Relaxed structures from a DFT study of Cl substituting for Si at the coincidence interface of tetragonal MoSi2(110) with O-terminated α-quartz SiO2(0001)

They can include metastable forms and reference structures, such as a clean host or a free molecule. Learned potentials proposed many of the starting structures, and made any amorphous part.

A slab (ClMo47O84Si128, net moment 2.3 μB), relaxed in r2SCAN with the first 48 atoms held:
260
Lattice="13.5521 0 0 6.7438 11.755 0 0 0 35.76" pbc="T T F"
Si 11.735 5.017 15.068
Si 16.52 6.663 15.313
Si 7.005 3.799 15.428
Si 12.997 10.16 15.391
Si 10.858 0.272 15.528
Si 2.146 1.629 15.549
O 11.549 3.495 15.582
Si 7.978 8.313 15.636
O 16.354 5.294 16.173
O 13.618 8.91 16.209
O 2.365 0.235 16.319
O 11.591 6.006 16.345
O 16.378 7.924 16.29
O 7.434 2.557 16.372
O 6.739 5.064 16.422
O 17.234 10.795 16.534
O 12.468 11.173 16.567
O 11.331 1.356 16.683
O 1.94 2.75 16.739
O 8.478 7.139 16.692
O 7.2 9.367 16.652
Si 11.523 3.014 17.177
Si 16.282 5.297 17.862
Si 13.972 9.064 17.891
Si 16.12 10.508 17.946
Si 11.7 5.409 17.984
Si 7.162 2.565 18.054
Si 7.144 5.148 18.103
Si 9.457 6.569 18.131
Si 7.121 10.484 18.069
Si 11.685 10.558 18.084
Mo 9.457 11.721 18.245
Si 2.705 2.8 18.276
Mo 13.926 4.008 18.313
Mo 7.139 7.89 18.349
Mo 16.287 7.909 18.286
Mo 18.447 11.67 18.331
Mo 7.171 0.005 18.384
Mo 4.936 3.928 18.43
Mo 9.439 3.941 18.351
Si 13.987 6.564 18.393
Mo 11.673 7.933 18.424
Si 9.317 1.348 18.528
Si 4.974 1.372 18.454
Si 4.962 6.47 18.463
Si 9.544 9.224 18.472
Si 18.451 9.164 18.571
Si 13.327 1.708 18.715
O 4.019 2.939 6.503
O 4.986 1.683 6.691
O 5.431 7.738 6.849
O 13.778 0.623 6.863
O 8.921 5.309 6.885
O 11.012 8.504 6.966
O 15.116 11.376 7.11
O 15.073 5.351 7.188
O 7.626 11.168 7.711
Si 4.433 2.477 7.997
O 8.366 6.203 8.11
O 17.595 9.543 8.066
O 11.451 7.614 8.237
O 15.633 4.367 8.334
Si 5.093 8.263 8.332
Si 9.086 4.776 8.403
O 16.235 9.175 8.429
Si 13.545 0.546 8.461
Si 10.579 8.975 8.453
Si 15.376 10.635 8.485
Si 14.601 5.572 8.723
O 5.466 3.341 8.871
O 3.416 1.7 8.966
O 8.161 3.585 8.966
O 9.075 8.89 8.96
O 12.119 0.212 9.079
O 10.515 4.703 9.112
O 6.396 8.835 9.108
O 13.121 5.208 9.18
O 11.345 10.195 9.183
O 4.346 7.208 9.311
O 14.042 10.125 9.265
O 14.307 1.577 9.436
O 16.226 11.609 9.483
O 15.196 6.769 9.617
Si 6.767 3.546 9.797
Si 7.782 8.753 9.907
Si 11.769 5.09 10.046
Si 2.239 1.771 10.06
Si 12.687 10.22 10.106
Si 10.924 0.046 10.151
Si 16.657 7.013 10.31
O 6.63 4.959 10.57
O 7.831 7.362 10.733
O 6.849 2.326 10.847
O 2.297 3.21 10.776
O 11.477 6.481 10.827
O 7.868 10 10.946
O 10.852 1.417 10.999
O 12.666 11.581 10.989
O 2.451 0.578 11.14
O 11.971 3.877 11.105
O 3.409 5.647 11.137
O 12.58 8.935 11.086
O 17.999 10.538 11.128
O 16.55 8.273 11.332
Si 7.288 6.072 11.529
Si 6.499 1.087 11.808
Si 2.721 4.362 11.815
Si 12.041 7.619 11.831
Si 11.324 2.638 11.919
Si 8.5 11.105 11.929
Si 17.297 9.47 12.123
O 8.595 5.428 12.244
O 14.881 4.822 12.503
O 7.883 0.68 12.562
O 6.134 6.498 12.577
O 13.293 7.01 12.642
O 10.002 3.184 12.689
O 3.8 3.752 12.842
O 10.805 8.068 12.797
O 7.252 11.658 12.806
O 5.363 1.558 12.876
O 12.453 2.072 12.941
O 9.651 10.467 12.88
O 16.197 10.278 13.006
O 18.444 8.817 13.078
Si 9.337 4.507 13.334
Si 14.187 5.937 13.437
Si 15.329 11.478 13.646
Si 13.248 0.924 13.744
Si 4.569 2.668 13.743
Si 5.539 7.471 13.714
Si 10.365 9.304 13.742
O 10.548 5.351 14.017
O 15.357 6.735 14.197
O 8.23 4.088 14.431
O 13.206 5.15 14.447
O 11.713 9.812 14.478
O 14.146 10.862 14.539
O 12.171 0.048 14.615
O 9.581 0.607 14.608
O 4.424 6.691 14.581
O 6.829 7.838 14.638
O 14.325 1.654 14.71
O 3.458 1.943 14.671
O 5.636 3.469 14.653
O 9.278 8.84 14.868
Mo 1.566 1.972 20.506
Si 8.337 3.291 20.509
Si 12.815 3.395 20.535
Si 6.065 4.568 20.541
Si 10.573 4.592 20.459
Si 15.076 4.617 20.508
Si 10.587 7.222 20.547
Si 15.122 7.237 20.529
Si 8.281 8.503 20.544
Si 12.827 8.547 20.523
Si 8.317 11.127 20.504
Si 12.836 11.111 20.515
Si 17.316 11.127 20.499
Si 8.298 0.642 20.618
Si 3.796 0.654 20.557
Mo 6.053 1.976 20.625
Mo 10.6 1.964 20.602
Si 3.813 3.317 20.575
Mo 3.802 5.92 20.619
Mo 8.32 5.918 20.551
Mo 12.839 5.934 20.571
Si 6.076 7.206 20.585
Si 17.303 8.513 20.627
Mo 6.066 9.82 20.627
Mo 10.553 9.837 20.637
Mo 15.092 9.82 20.622
Si 12.839 0.568 20.682
Mo 2.672 0.044 22.839
Si 4.948 1.333 22.809
Si 9.479 1.34 22.805
Si 13.99 1.355 22.831
Si 2.663 2.641 22.808
Si 7.188 2.63 22.832
Si 11.711 2.645 22.849
Mo 4.928 3.943 22.841
Mo 9.455 3.941 22.81
Mo 13.971 3.943 22.812
Si 7.199 5.253 22.792
Si 11.719 5.263 22.796
Si 16.223 5.256 22.836
Si 4.913 6.55 22.815
Si 9.43 6.547 22.778
Si 13.951 6.565 22.779
Mo 7.182 7.856 22.846
Mo 11.703 7.865 22.834
Si 9.441 9.175 22.815
Si 13.965 9.182 22.805
Si 18.486 9.175 22.837
Si 11.699 10.476 22.846
Si 16.204 10.469 22.816
Mo 7.204 0.031 22.86
Mo 11.721 0.034 22.852
Mo 16.222 7.862 22.854
Si 7.179 10.461 22.864
Si 10.555 4.594 25.027
Si 15.117 7.249 25.048
Si 3.781 0.649 25.076
Si 8.33 0.687 25.125
Si 12.834 0.677 25.09
Mo 1.553 2.001 25.084
Mo 6.053 1.976 25.1
Mo 10.599 2.012 25.116
Si 3.809 3.293 25.137
Si 8.329 3.297 25.055
Si 6.037 4.571 25.078
Si 15.084 4.605 25.109
Mo 3.784 5.904 25.086
Mo 8.318 5.888 25.062
Mo 12.859 5.922 25.079
Si 6.059 7.213 25.098
Si 10.59 7.221 25.07
Si 8.308 8.486 25.105
Si 12.826 8.527 25.114
Si 17.389 8.549 25.14
Mo 6.055 9.822 25.074
Mo 10.561 9.81 25.075
Mo 15.09 9.835 25.077
Si 8.291 11.115 25.113
Si 12.832 11.137 25.136
Si 17.353 11.128 25.113
Si 12.816 3.301 25.204
Si 13.9 1.525 27.235
Si 11.643 5.212 27.174
Mo 11.74 0.04 27.288
Mo 7.188 0.077 27.323
Si 4.868 1.174 27.318
Si 7.236 2.676 27.265
Mo 9.469 3.969 27.255
Si 7.125 5.186 27.268
Si 4.947 6.543 27.304
Si 9.485 6.59 27.302
Si 14.018 6.699 27.302
Mo 7.152 7.75 27.285
Mo 11.729 7.811 27.296
Mo 16.291 7.979 27.276
Si 7.156 10.216 27.346
Si 16.212 10.581 27.317
Mo 9.332 11.704 27.29
Si 9.524 1.374 27.427
Si 2.678 2.45 27.358
Mo 4.922 3.864 27.364
Mo 13.952 4.068 27.366
Si 16.274 5.462 27.373
Si 9.488 9.123 27.357
Si 14.024 9.263 27.372
Si 11.627 10.402 27.358
Mo 11.71 2.678 27.846
Mo 18.418 9.151 28.012
Si 0.396 0.074 29.045
Si 6.062 1.985 29.143
Si 2.651 3.943 29.088
Si 12.746 5.856 29.125
Si 8.361 5.757 29.16
Cl 17.042 8.407 29.812

A slab (ClMo47O84Si128, net moment 1.5 μB), relaxed in r2SCAN with the first 48 atoms held:
260
Lattice="13.5521 0 0 6.7438 11.755 0 0 0 35.76" pbc="T T F"
Si 11.735 5.017 15.068
Si 16.52 6.663 15.313
Si 7.005 3.799 15.428
Si 12.997 10.16 15.391
Si 10.858 0.272 15.528
Si 2.146 1.629 15.549
O 11.549 3.495 15.582
Si 7.978 8.313 15.636
O 16.354 5.294 16.173
O 13.618 8.91 16.209
O 2.365 0.235 16.319
O 11.591 6.006 16.345
O 16.378 7.924 16.29
O 7.434 2.557 16.372
O 6.739 5.064 16.422
O 17.234 10.795 16.534
O 12.468 11.173 16.567
O 11.331 1.356 16.683
O 1.94 2.75 16.739
O 8.478 7.139 16.692
O 7.2 9.367 16.652
Si 11.523 3.014 17.177
Si 16.282 5.297 17.862
Si 13.972 9.064 17.891
Si 16.12 10.508 17.946
Si 11.7 5.409 17.984
Si 7.162 2.565 18.054
Si 7.144 5.148 18.103
Si 9.457 6.569 18.131
Si 7.121 10.484 18.069
Si 11.685 10.558 18.084
Mo 9.457 11.721 18.245
Si 2.705 2.8 18.276
Mo 13.926 4.008 18.313
Mo 7.139 7.89 18.349
Mo 16.287 7.909 18.286
Mo 18.447 11.67 18.331
Mo 7.171 0.005 18.384
Mo 4.936 3.928 18.43
Mo 9.439 3.941 18.351
Si 13.987 6.564 18.393
Mo 11.673 7.933 18.424
Si 9.317 1.348 18.528
Si 4.974 1.372 18.454
Si 4.962 6.47 18.463
Si 9.544 9.224 18.472
Si 18.451 9.164 18.571
Si 13.327 1.708 18.715
O 4.015 2.942 6.503
O 4.982 1.687 6.688
O 5.43 7.739 6.849
O 13.772 0.627 6.862
O 8.918 5.31 6.886
O 11.008 8.504 6.966
O 15.116 11.378 7.11
O 15.073 5.349 7.188
O 7.621 11.171 7.707
Si 4.43 2.479 7.995
O 8.365 6.203 8.112
O 17.593 9.544 8.065
O 11.446 7.613 8.237
O 15.631 4.366 8.336
Si 5.091 8.264 8.332
Si 9.084 4.775 8.403
O 16.233 9.176 8.428
Si 13.542 0.548 8.46
Si 10.575 8.975 8.453
Si 15.375 10.636 8.485
Si 14.6 5.571 8.723
O 5.463 3.342 8.871
O 3.414 1.699 8.964
O 8.158 3.584 8.964
O 9.072 8.893 8.96
O 12.117 0.212 9.08
O 10.513 4.701 9.112
O 6.393 8.837 9.108
O 13.119 5.209 9.178
O 11.342 10.195 9.184
O 4.344 7.208 9.311
O 14.04 10.126 9.263
O 14.305 1.577 9.435
O 16.224 11.609 9.484
O 15.195 6.769 9.617
Si 6.764 3.544 9.796
Si 7.78 8.752 9.907
Si 11.767 5.089 10.045
Si 2.237 1.769 10.058
Si 12.686 10.218 10.106
Si 10.922 0.046 10.152
Si 16.656 7.013 10.31
O 6.629 4.954 10.574
O 7.828 7.358 10.727
O 6.846 2.32 10.842
O 2.298 3.207 10.777
O 11.474 6.478 10.828
O 10.85 1.415 11.002
O 7.865 9.995 10.951
O 12.665 11.576 10.992
O 2.449 0.574 11.137
O 11.972 3.873 11.102
O 3.407 5.645 11.135
O 12.58 8.931 11.083
O 17.997 10.536 11.128
O 16.549 8.271 11.333
Si 7.286 6.071 11.529
Si 6.498 1.085 11.808
Si 2.721 4.36 11.815
Si 12.04 7.616 11.83
Si 11.323 2.637 11.919
Si 8.499 11.103 11.93
Si 17.296 9.469 12.123
O 8.595 5.431 12.246
O 14.882 4.819 12.504
O 7.883 0.681 12.561
O 6.133 6.5 12.575
O 13.294 7.008 12.639
O 10.002 3.186 12.688
O 3.803 3.752 12.841
O 10.806 8.068 12.797
O 7.253 11.659 12.806
O 5.364 1.557 12.876
O 12.452 2.073 12.941
O 9.652 10.467 12.881
O 16.196 10.278 13.006
O 18.443 8.818 13.079
Si 9.337 4.508 13.334
Si 14.187 5.936 13.437
Si 15.329 11.478 13.645
Si 13.248 0.925 13.745
Si 4.569 2.668 13.742
Si 5.538 7.471 13.715
Si 10.366 9.304 13.742
O 10.548 5.352 14.018
O 15.357 6.734 14.197
O 8.229 4.088 14.43
O 13.206 5.149 14.447
O 11.713 9.811 14.478
O 14.145 10.862 14.539
O 12.171 0.048 14.614
O 9.581 0.607 14.607
O 4.424 6.69 14.581
O 6.829 7.838 14.638
O 14.324 1.654 14.71
O 3.456 1.943 14.669
O 5.636 3.468 14.655
O 9.278 8.839 14.868
Mo 1.569 1.972 20.506
Si 8.334 3.29 20.509
Si 12.816 3.396 20.531
Si 6.064 4.567 20.545
Si 10.572 4.593 20.456
Si 15.078 4.617 20.506
Si 10.585 7.222 20.549
Si 15.12 7.236 20.523
Si 8.282 8.502 20.544
Si 12.825 8.547 20.526
Si 8.319 11.128 20.506
Si 12.834 11.111 20.516
Si 17.314 11.126 20.495
Si 8.295 0.642 20.617
Si 3.797 0.654 20.561
Mo 6.051 1.974 20.629
Mo 10.601 1.963 20.597
Si 3.816 3.318 20.582
Mo 3.801 5.921 20.62
Mo 8.318 5.918 20.555
Mo 12.838 5.934 20.568
Si 6.075 7.205 20.585
Si 17.302 8.513 20.623
Mo 6.067 9.82 20.625
Mo 10.553 9.837 20.64
Mo 15.09 9.82 20.622
Si 12.842 0.567 20.676
Mo 2.672 0.044 22.845
Mo 11.725 0.029 22.841
Si 4.949 1.335 22.82
Si 9.478 1.341 22.797
Si 13.996 1.357 22.824
Si 2.67 2.642 22.813
Si 7.185 2.633 22.838
Si 11.715 2.646 22.834
Mo 9.454 3.937 22.798
Mo 13.973 3.943 22.803
Si 7.193 5.246 22.803
Si 11.715 5.265 22.79
Si 16.225 5.253 22.837
Si 4.914 6.542 22.82
Si 9.429 6.55 22.793
Si 13.946 6.562 22.777
Mo 7.176 7.866 22.846
Mo 11.7 7.867 22.837
Mo 16.218 7.865 22.849
Si 9.443 9.174 22.818
Si 13.959 9.183 22.805
Si 18.487 9.176 22.828
Si 16.197 10.468 22.815
Mo 7.203 0.029 22.865
Mo 4.932 3.941 22.852
Si 7.182 10.464 22.865
Si 11.697 10.477 22.854
Si 8.328 3.303 25.045
Si 10.558 4.598 25.011
Mo 8.321 5.9 25.027
Si 15.097 7.236 25.016
Si 3.784 0.649 25.088
Si 8.329 0.695 25.115
Si 12.849 0.688 25.067
Mo 1.562 2.003 25.079
Mo 6.056 1.981 25.12
Mo 10.61 2.011 25.085
Si 15.083 4.601 25.102
Mo 3.79 5.881 25.088
Mo 12.849 5.916 25.07
Si 6.069 7.198 25.089
Si 10.577 7.217 25.103
Si 8.305 8.488 25.1
Si 12.812 8.522 25.122
Si 17.388 8.536 25.079
Mo 6.043 9.817 25.099
Mo 10.557 9.814 25.086
Mo 15.081 9.836 25.095
Si 8.294 11.115 25.129
Si 17.362 11.141 25.074
Si 3.818 3.295 25.154
Si 12.813 3.308 25.183
Si 6.061 4.581 25.173
Si 12.829 11.137 25.156
Mo 11.759 0.096 27.244
Si 13.921 1.548 27.215
Mo 9.482 3.949 27.172
Si 11.594 5.239 27.197
Mo 7.157 7.774 27.249
Mo 16.294 7.971 27.184
Mo 7.22 0.06 27.335
Si 4.872 1.207 27.325
Si 7.272 2.68 27.284
Si 9.374 6.516 27.33
Si 4.944 6.613 27.291
Si 14.017 6.696 27.268
Mo 11.729 7.816 27.315
Si 9.457 9.102 27.339
Si 16.263 10.659 27.257
Mo 9.337 11.719 27.302
Si 9.54 1.411 27.383
Si 2.711 2.487 27.371
Mo 13.923 4.077 27.354
Si 16.291 5.472 27.418
Si 7.124 10.237 27.375
Si 11.612 10.399 27.378
Mo 4.964 3.864 27.454
Si 7.265 5.232 27.513
Si 14.013 9.24 27.466
Mo 11.738 2.692 27.843
Mo 18.293 9.191 27.998
Si 0.382 0.125 29.039
Si 2.578 3.956 29.13
Si 12.783 5.853 29.116
Si 6.165 1.784 29.166
Si 15.825 9.418 29.266
Cl 6.151 4.959 29.581

A slab (Mo47O84Si129, net moment 1.7 μB), relaxed in r2SCAN with the first 48 atoms held:
260
Lattice="13.5521 0 0 6.7438 11.755 0 0 0 35.76" pbc="T T F"
Si 11.735 5.017 15.068
Si 16.52 6.663 15.313
Si 7.005 3.799 15.428
Si 12.997 10.16 15.391
Si 10.858 0.272 15.528
Si 2.146 1.629 15.549
O 11.549 3.495 15.582
Si 7.978 8.313 15.636
O 16.354 5.294 16.173
O 13.618 8.91 16.209
O 2.365 0.235 16.319
O 11.591 6.006 16.345
O 16.378 7.924 16.29
O 7.434 2.557 16.372
O 6.739 5.064 16.422
O 17.234 10.795 16.534
O 12.468 11.173 16.567
O 11.331 1.356 16.683
O 1.94 2.75 16.739
O 8.478 7.139 16.692
O 7.2 9.367 16.652
Si 11.523 3.014 17.177
Si 16.282 5.297 17.862
Si 13.972 9.064 17.891
Si 16.12 10.508 17.946
Si 11.7 5.409 17.984
Si 7.162 2.565 18.054
Si 7.144 5.148 18.103
Si 9.457 6.569 18.131
Si 7.121 10.484 18.069
Si 11.685 10.558 18.084
Mo 9.457 11.721 18.245
Si 2.705 2.8 18.276
Mo 13.926 4.008 18.313
Mo 7.139 7.89 18.349
Mo 16.287 7.909 18.286
Mo 18.447 11.67 18.331
Mo 7.171 0.005 18.384
Mo 4.936 3.928 18.43
Mo 9.439 3.941 18.351
Si 13.987 6.564 18.393
Mo 11.673 7.933 18.424
Si 9.317 1.348 18.528
Si 4.974 1.372 18.454
Si 4.962 6.47 18.463
Si 9.544 9.224 18.472
Si 18.451 9.164 18.571
Si 13.327 1.708 18.715
O 4.02 2.939 6.502
O 4.987 1.684 6.692
O 5.434 7.742 6.848
O 13.779 0.626 6.863
O 8.924 5.312 6.885
O 11.011 8.504 6.966
O 15.117 11.378 7.112
O 15.074 5.353 7.188
O 7.628 11.171 7.711
Si 4.433 2.48 7.996
O 8.369 6.207 8.109
O 17.595 9.545 8.064
O 11.448 7.614 8.238
O 15.634 4.369 8.334
Si 5.094 8.265 8.331
Si 9.087 4.779 8.402
O 16.236 9.177 8.428
Si 13.545 0.548 8.46
Si 10.578 8.976 8.453
Si 15.377 10.637 8.486
Si 14.601 5.573 8.723
O 5.465 3.345 8.87
O 3.415 1.703 8.965
O 8.16 3.589 8.964
O 9.075 8.895 8.96
O 12.119 0.213 9.078
O 10.515 4.704 9.114
O 6.395 8.837 9.109
O 13.121 5.208 9.18
O 11.346 10.197 9.183
O 4.345 7.208 9.308
O 14.043 10.127 9.266
O 14.306 1.579 9.436
O 16.227 11.61 9.484
O 15.196 6.77 9.618
Si 6.767 3.548 9.796
Si 7.782 8.754 9.907
Si 11.769 5.092 10.047
Si 2.238 1.772 10.06
Si 12.687 10.221 10.106
Si 10.925 0.048 10.152
Si 16.658 7.014 10.309
O 6.63 4.958 10.572
O 7.832 7.361 10.729
O 6.849 2.324 10.842
O 2.297 3.209 10.779
O 11.478 6.483 10.827
O 7.868 9.998 10.95
O 10.854 1.419 10.998
O 12.666 11.581 10.99
O 2.451 0.577 11.137
O 11.972 3.879 11.107
O 3.41 5.647 11.135
O 12.58 8.936 11.086
O 18.001 10.54 11.129
O 16.553 8.273 11.331
Si 7.287 6.074 11.529
Si 6.497 1.089 11.807
Si 2.719 4.364 11.815
Si 12.039 7.621 11.831
Si 11.323 2.639 11.919
Si 8.499 11.106 11.93
Si 17.297 9.472 12.122
O 8.594 5.431 12.247
O 14.878 4.827 12.498
O 7.88 0.685 12.564
O 6.132 6.505 12.573
O 13.29 7.014 12.646
O 10.001 3.186 12.687
O 3.796 3.757 12.846
O 10.802 8.071 12.795
O 7.251 11.662 12.803
O 5.36 1.563 12.871
O 12.451 2.075 12.943
O 9.65 10.471 12.883
O 16.194 10.281 13.001
O 18.442 8.821 13.082
Si 9.336 4.508 13.334
Si 14.186 5.939 13.438
Si 15.328 11.48 13.645
Si 13.248 0.926 13.745
Si 4.567 2.671 13.742
Si 5.538 7.473 13.715
Si 10.365 9.306 13.742
O 10.549 5.352 14.017
O 15.356 6.735 14.197
O 8.23 4.088 14.431
O 13.206 5.149 14.447
O 11.713 9.812 14.478
O 14.146 10.862 14.539
O 12.171 0.049 14.615
O 9.581 0.607 14.607
O 4.424 6.691 14.58
O 6.829 7.838 14.639
O 14.325 1.654 14.71
O 3.458 1.943 14.671
O 5.636 3.469 14.653
O 9.278 8.84 14.868
Mo 1.569 1.973 20.504
Si 8.337 3.29 20.511
Si 12.815 3.398 20.529
Si 6.066 4.567 20.542
Si 10.572 4.594 20.46
Si 15.079 4.619 20.504
Mo 8.317 5.918 20.55
Si 10.586 7.222 20.545
Si 15.121 7.237 20.528
Si 8.281 8.502 20.543
Si 12.828 8.548 20.525
Si 8.318 11.128 20.502
Si 12.837 11.111 20.517
Si 17.314 11.125 20.499
Si 8.298 0.642 20.62
Si 3.799 0.655 20.558
Mo 6.055 1.974 20.628
Mo 10.599 1.961 20.597
Si 3.817 3.319 20.577
Mo 3.802 5.923 20.621
Mo 12.84 5.935 20.571
Si 6.075 7.205 20.584
Si 17.301 8.512 20.631
Mo 6.064 9.818 20.625
Mo 10.555 9.838 20.637
Mo 15.092 9.82 20.627
Si 12.84 0.565 20.676
Mo 2.674 0.043 22.835
Mo 11.727 0.025 22.845
Si 4.953 1.336 22.817
Si 9.48 1.341 22.815
Si 13.992 1.353 22.819
Si 2.671 2.642 22.8
Si 7.189 2.632 22.837
Si 11.713 2.647 22.827
Mo 4.932 3.944 22.845
Mo 9.458 3.943 22.797
Mo 13.973 3.941 22.801
Si 7.198 5.25 22.8
Si 11.713 5.265 22.802
Si 16.227 5.258 22.838
Si 4.914 6.546 22.818
Si 9.431 6.546 22.779
Si 13.952 6.566 22.786
Mo 7.176 7.867 22.843
Mo 11.697 7.869 22.829
Si 9.442 9.174 22.809
Si 13.964 9.183 22.812
Si 18.482 9.175 22.842
Si 11.699 10.48 22.848
Si 16.197 10.467 22.819
Mo 7.205 0.029 22.873
Mo 16.218 7.864 22.866
Si 7.177 10.463 22.851
Si 8.339 3.299 25.044
Mo 8.313 5.893 25.036
Si 3.788 0.657 25.075
Si 8.329 0.693 25.136
Si 12.834 0.691 25.078
Mo 1.567 1.991 25.057
Mo 6.059 1.982 25.12
Mo 10.599 1.998 25.068
Si 3.826 3.301 25.146
Si 6.051 4.579 25.124
Si 10.563 4.585 25.05
Si 15.108 4.601 25.071
Mo 3.795 5.895 25.092
Mo 12.856 5.912 25.062
Si 6.042 7.2 25.097
Si 10.571 7.216 25.082
Si 15.091 7.243 25.07
Si 8.305 8.489 25.076
Si 12.803 8.514 25.096
Si 17.373 8.53 25.133
Mo 6.03 9.817 25.114
Mo 10.551 9.823 25.077
Mo 15.078 9.835 25.116
Si 8.292 11.119 25.106
Si 17.357 11.14 25.09
Si 12.818 3.31 25.165
Si 12.829 11.143 25.163
Si 13.897 1.54 27.18
Mo 9.469 3.985 27.236
Si 11.649 5.269 27.237
Mo 7.138 7.791 27.22
Mo 11.683 7.839 27.247
Mo 11.772 0.052 27.294
Si 4.879 1.174 27.332
Si 2.68 2.471 27.325
Si 7.28 2.68 27.276
Mo 14.011 4.027 27.284
Si 7.229 5.247 27.314
Si 9.376 6.546 27.335
Mo 16.239 8.003 27.284
Si 9.443 9.096 27.335
Si 16.239 10.671 27.298
Mo 9.325 11.724 27.289
Mo 7.217 0.076 27.357
Si 9.592 1.424 27.363
Mo 4.932 3.862 27.404
Si 16.207 5.484 27.358
Si 4.92 6.54 27.414
Si 13.918 6.606 27.377
Si 13.89 9.251 27.372
Si 7.172 10.251 27.366
Si 11.579 10.403 27.382
Mo 18.397 9.174 27.741
Mo 11.757 2.765 28.037
Si 0.383 0.146 29.037
Si 6.021 2.086 29.144
Si 2.676 3.954 29.065
Si 15.448 9.506 29.228
Si 12.859 5.253 29.317
Si 10.646 4.378 29.478
